bare InP(110) surface, surface P atom (bonded to 2 In, and to O of the adsorbate; 1.3 Å above the adsorbate-free surface's top heavy atom) beside intact adsorbed O2, coverage = 0.68/nm2; HSE06 ΔSCF on r2SCAN+rVV10 geometries (remark: its lab check passed, but had no case like this; a bond of the surface opens); P 2p3/2 BE (vs. E_vac of the adsorbate-free surface, one-point calibration to experiment): 134.34 eV; P 2p3/2 binding energy shift relative to the substrate peak: 1.00 eV